First-principles data

* trigonal Al2PAs (P3m1, trigonal), (11-20) slab, 6.0 Å thin film: HSEsol theoretical smallest direct gap 2.098 eV
* orthorhombic GaAl11 (Amm2, orthorhombic), neutral Ga self-interstitial (Ga_i), 36-atom simulation cell: DFT (LDA) density of states within about 0.4 eV of the Fermi level 0.402 states/eV per atom
* rhombohedral TiNbRu4Al2 (R-3m, rhombohedral), neutral vacant Al site (Va_Al), 32-atom supercell, referenced to the pure elements: r2SCAN+D3(BJ) formation energy 5.67 eV
* trigonal CSi7 (P3m1, trigonal), (11-20) slab, 7.3 Å thin film: DFT-PBEsol ionization potential 4.95 eV
* Al6CoNi2 (P-31m): AM05 density of states within about 0.4 eV of the Fermi level 0.578 states/eV per atom
* trigonal Sn4Ge9Si3 (P3m1, trigonal): DFT-PBEsol formation energy 0.08 eV per atom
* orthorhombic Sn2SSe (Amm2, orthorhombic), 2D form, 4-layer slab: DFT (LDA) (remark: doubtful) electron affinity 3.80 eV
* orthorhombic carbon (Fmmm, orthorhombic), 2D form, number of layers: 1: non-SCC DFTB+LJ (tight binding) theoretical band gap 0.00 eV [measured: C (graphene): band gap = 0.5 eV (monolayer, film, epitaxial layer periodically bonded to SiC substrate, grown at 1360 C; not free-standing graphene, angle-resolved photoemission)]